Within PBEsol, a neutral Rb vacancy in RbWN2F (space group P4/mmm) (30-atom cell) (remark: doubtful: the average over energy may be far from the value at the Fermi level itself, and can even change the other way) is found to have an electronic density of states near the Fermi level (within about 0.4 eV) of 0.363 states/eV per atom. A neutral Ge-site vacancy (VGe) (next to 1 C) in Ge3C (space group P6_3mc) (32-atom supercell) was studied in GFN1-xTB (tight binding), where its electronic density of states near the Fermi level (within about 0.4 eV) equals 0.160 states/eV per atom. Within PBE, a N atom occupying an O lattice site (NO) in tetragonal spinel Mn3O4 (1-in-16 replacement) (remark: not the ground state; doubtful: the moment doesn't fit the electron count, so bands are partly filled on this k-mesh) is found to have a total magnetization of the cell of 50.81 μ_B and a largest local spin magnetic moment μ_spin of 3.855 μ_B. Within PBE, Nb4AsP3 (space group C2) is found to have an electronic density of states near the Fermi level (within about 0.4 eV) of 0.274 states/eV per atom.